First-principles data

B3LYP-D4/C-PCM with 12 explicit outer waters run on [RuO(O2)(OH)3]⁻(aq), trigonal bipyramidal, triplet, ligand bound by 1 O; ligand, in any protonation state: peroxide (remark: a ligand is largely a radical, so the oxidation state is only formal) finished: mean Ru–O_ligand bond distance = 2.068 Å, average Ru=O bond length = 1.691 Å, mean Ru–O(hydroxido) bond length = 1.923 Å, number of hydrogen bonds donated to outer-sphere water molecules = 2, number of hydrogen bonds accepted from outer-sphere water molecules = 6
B3LYP-D4/C-PCM with 12 explicit outer waters run on [Ru(HO2)(OH)4(H2O)]⁻(aq), octahedral, triplet, ligand bound by 1 O, protonated at O; ligand, in any protonation state: peroxide finished: mean Ru–O_ligand bond distance = 1.951 Å, mean Ru–O(hydroxido) bond length = 1.985 Å, mean Ru–O(water) bond distance = 2.158 Å, number of hydrogen bonds donated to outer-sphere water molecules = 5, number of hydrogen bonds accepted from outer-sphere water molecules = 10